First-principles data

Crystal; Symmetry; Case; experiment; Functional; Shear modulus [GPa]; Young's modulus E [GPa]
MgNb₆O₁₆; P1; spin polarization neglected; -; r²SCAN; 65.3; 171
YTh2As2Se; Immm; -; -; r2SCAN+rVV10; 47; 122
NiSnSi₂O₇; C2; -; -; r2SCAN+U; 77; 200
Sc3BiSb2; P63/mmc; -; -; r²SCAN; 40; 100
TeO₂; P4₂/mnm; -; "TeO2 (amorphous): Young's modulus 50.7 GPa (298 K, ultrasonic); TeO2 (paratellurite, P41212): shear modulus 20.4 GPa (298 K, isotropic average)"; r²SCAN; 50; 135
CsCuO; Cmce; -; -; r2SCAN+U; 6; 17
Ag2ZnSnS4; I-42m; -; -; r2SCAN+rVV10; 17; 46
Cu3Sn2Si3P6; I-43m; -; -; r²SCAN; 50; 125
TlCuO; I4₁/a; -; -; r2SCAN+U; 6; 17
Ra₃Bi₄O₁₂; Im3̄m; -; -; r²SCAN; 75; 186
LaI3; R-3c; -; -; r²SCAN; 7; 18
Mg₂Zn₃O₈H₈Br₆; P1̄; -; -; r2SCAN+rVV10; 12; 33
CsLi₃Mg₃Bi₂Se₂; I4̄m2; -; -; r2SCAN+rVV10; 17; 42
Zn₃Al; R3̄m; -; -; r²SCAN; 15; 44
Ac₂Be₂O₅; C2/c; -; -; r²SCAN; 78; 199
Fe2Al; I4/mmm; -; -; r²SCAN; 72; 187
BeZn₂SnP₂Te₂; P4̄m2; -; -; r2SCAN+rVV10; 38; 95
TbThSe₂; R3̄m; -; -; GGA-PBEsol; 36; 97
BeNH; P4/nmm; -; -; r2SCAN+rVV10; 48; 112
π-LuBO₃; -; -; -; r²SCAN; 109; 275
ScZr₂N₃; P6₃mc; -; -; r²SCAN; 172; 418
α-NbO₂; -; -; shear modulus 97.19 GPa (tetragonal, 296 K, Hill average from single-crystal constants, ultrasonic pulse); r2SCAN+rVV10; 91; 242
KVMo2Se6; P-62m; -; -; r²SCAN; 21; 52
Cs₄Pb₃Sn; P4̄3n; -; -; r²SCAN; 4; 12